Relaxed structures from a DFT study of Ge on Si's site next to vanadium (V, which isn't a vacancy) on Si's site in SiC (P63mc); 4H polytype, on the Si site with 4 C at 1.89 to 1.90 Å and the Si site with 4 C at 1.88 to 1.89 Å

They can include metastable forms, forms that only their symmetry keeps from distorting, and reference structures, such as a clean host or a free molecule. Many lattices were held, and may come from another functional. Learned potentials proposed many of the starting structures, and made any amorphous part.

A supercell with the defect (80 C, 1 Ge, 78 Si and 1 V atoms, charge +1), relaxed in r2SCAN:
160
Lattice="-6.1558 10.6622 0 7.6948 -2.6655 -10.0772 -12.3116 -5.3311 0" pbc="T T T"
Si -4.624 2.661 -10.066
Si -1.53 2.66 -10.065
Si -3.078 5.34 -10.065
C -6.155 -5.33 -8.183
C -3.075 -5.329 -8.189
C -7.698 -2.664 -8.189
C -4.614 -2.663 -8.188
C -1.538 -2.664 -8.189
C 1.539 -2.665 -8.188
C 4.617 -2.668 -8.189
C -9.234 0.001 -8.189
C -6.157 0.001 -8.192
C -3.077 0.003 -8.193
C 0 0.001 -8.189
C 3.075 0.003 -8.19
C -10.774 2.663 -8.19
C -7.695 2.665 -8.192
C -4.621 2.664 -8.184
C -1.536 2.665 -8.181
C 1.538 2.666 -8.189
C -6.153 5.332 -8.193
C -3.077 5.335 -8.181
C 0 5.331 -8.189
Si -4.608 -6.225 -7.584
Si -3.074 -3.551 -7.561
Si 0 -3.554 -7.559
Si -6.157 -3.542 -7.583
Si -7.696 -0.885 -7.561
Si -4.616 -0.88 -7.565
Si -1.54 -0.886 -7.56
Si 1.534 -0.889 -7.56
Si 4.607 -0.893 -7.585
Si -9.232 1.776 -7.561
Si -6.157 1.777 -7.556
Si -3.078 1.779 -7.557
Si 0 1.776 -7.554
Si 3.073 1.78 -7.56
Si -7.688 4.44 -7.565
Si -4.617 4.443 -7.558
Si -1.539 4.443 -7.555
Si 1.538 4.443 -7.559
Si -3.081 7.109 -7.555
Si -0.001 7.104 -7.56
C -7.744 -6.246 -5.682
C -9.24 -3.551 -5.664
C -3.075 -3.55 -5.664
C -6.158 -3.499 -5.677
C -10.774 -0.888 -5.663
C -7.696 -0.882 -5.664
C -4.615 -0.874 -5.673
C -1.541 -0.886 -5.664
C 1.53 -0.889 -5.664
C -12.313 1.772 -5.664
C -9.23 1.775 -5.665
C -6.157 1.778 -5.664
C -3.079 1.78 -5.664
C -0.002 1.778 -5.661
C -10.727 4.416 -5.678
C -7.682 4.439 -5.673
C -4.615 4.442 -5.664
C -1.54 4.443 -5.662
C -6.155 7.108 -5.664
C -3.083 7.105 -5.66
V -6.161 -5.333 -5.094
Si -1.531 -2.66 -5.038
Si -7.72 -2.65 -5.028
Si -4.592 -2.635 -5.043
Si -9.237 -0.001 -5.036
Si -6.155 0.006 -5.039
Si -3.074 0.008 -5.04
Si -0.007 0.004 -5.037
Si 3.048 0.013 -5.03
Si -10.772 2.638 -5.029
Si -7.69 2.665 -5.038
Si -4.616 2.666 -5.039
Si -1.54 2.667 -5.038
Si 1.531 2.67 -5.036
Si -9.195 5.339 -5.043
Si -6.146 5.332 -5.039
Si -3.078 5.326 -5.037
Si -0.001 5.323 -5.037
Si -4.62 7.996 -5.037
Si -1.543 7.966 -5.029
C -9.251 -5.333 -3.15
C -4.615 -2.595 -3.175
C -6.159 0.008 -3.152
C -3.074 0.011 -3.152
C -7.689 2.659 -3.152
C -4.616 2.665 -3.151
C -12.375 5.293 -3.174
C -9.17 5.297 -3.175
C -6.143 5.329 -3.151
C -10.774 -2.665 -3.149
C -7.697 -2.662 -3.148
C -12.311 -0.001 -3.149
C -9.233 0 -3.149
C -0.005 0 -3.149
C -13.86 2.652 -3.149
C -10.771 2.662 -3.148
C -1.538 2.668 -3.149
C -3.077 5.326 -3.149
C -7.695 7.996 -3.15
C -4.619 7.995 -3.15
Si -10.786 -4.441 -2.516
Si -7.732 -4.434 -2.521
Si -12.312 -1.777 -2.519
Si -9.239 -1.774 -2.514
Si -6.16 -1.758 -2.519
Si -3.066 -1.757 -2.519
Si -13.854 0.875 -2.515
Si -10.771 0.881 -2.514
Si -7.693 0.889 -2.518
Si -4.616 0.892 -2.52
Si -1.539 0.894 -2.52
Si -15.397 3.549 -2.517
Si -12.322 3.516 -2.52
Si -9.218 3.54 -2.519
Si -6.151 3.552 -2.52
Si -3.078 3.551 -2.52
Ge -10.75 6.231 -2.523
Si -7.67 6.218 -2.518
Si -4.611 6.217 -2.518
Si -6.156 8.885 -2.518
C -10.774 -4.443 -0.623
C -12.31 -1.777 -0.623
C -9.233 -1.776 -0.623
C -6.154 -1.777 -0.627
C -13.85 0.887 -0.623
C -10.771 0.888 -0.622
C -7.694 0.889 -0.624
C -4.616 0.889 -0.625
C -1.539 0.889 -0.623
C -15.39 3.553 -0.626
C -12.312 3.554 -0.63
C -9.232 3.555 -0.627
C -6.155 3.554 -0.625
C -3.078 3.554 -0.623
C -13.85 6.218 -0.63
C -10.774 6.218 -0.56
C -7.694 6.219 -0.625
C -4.616 6.219 -0.623
C -9.234 8.885 -0.625
C -6.156 8.884 -0.623
Si -10.771 -2.666 -0.004
Si -7.693 -2.663 -0.003
Si -12.31 0 -0.003
Si -9.232 0.001 0.001
Si -6.156 0.001 -0.001
Si -3.079 0 -0.004
Si -0.001 -0.002 -0.004
Si -13.854 2.664 -0.003
Si -10.769 2.666 -0.002
Si -7.693 2.665 0
Si -4.619 2.666 -0.005
Si -1.539 2.666 -0.01
Si -15.392 5.328 -0.003
Si -6.155 5.33 0
Si -3.079 5.331 -0.004
Si -7.695 7.996 0
Si -4.618 7.995 -0.001
